Computed values

With r2SCAN+rVV10, we obtain for the ligand transfer O* + Hacac → O-H* + acac*, which hands acac to a top La atom (originally bonded to 6 O) on clean (0001)-oriented surface of La₂O₃ in the hexagonal phase (1.20 nm² cell) an oxygen-lanthanum distance in the transition-state geometry, for the bond that forms of 2.55 Å, a hydrogen-oxygen distance in the transition-state geometry, for the bond that forms of 1.72 Å, a H-O separation at the saddle point (bond broken in the reaction) of 1.02 Å and a ν_imag of the transition state (lower bound) of 84 1/cm.